First-principles data

rubidium tellurate (#139) by r2SCAN+rVV10 -> formation energy -1.57 eV/atom
AgRuO3 (R-3) by r²SCAN -> formation energy -0.80 eV/atom
calcium nickel silicide (CaNi$_{2}$Si$_{4}$) (#139) by r²SCAN -> formation energy -0.25 eV/atom
OH$_{2}$Br$_{2}$Cl (#1) by optB86b-vdW -> formation energy -0.53 eV/atom
cesium sodium lead oxide (Cs$_{3}$NaPb$_{8}$O$_{18}$) (#194) by r2SCAN+rVV10 -> formation energy -1.16 eV/atom
cobaltous arsenate (#166) by r2SCAN+rVV10 -> formation energy -1.32 eV/atom [experiment: Co3(AsO4)2 (phase not stated): formation enthalpy -1864.3 kJ/mol (298.15 K)]
gallium orthotantalate (#30) by r2SCAN+rVV10 -> formation energy -2.72 eV/atom
thallium lanthanum telluride (Tl$_{9}$LaTe$_{6}$) (#87) by r2SCAN+rVV10 -> formation energy -0.60 eV/atom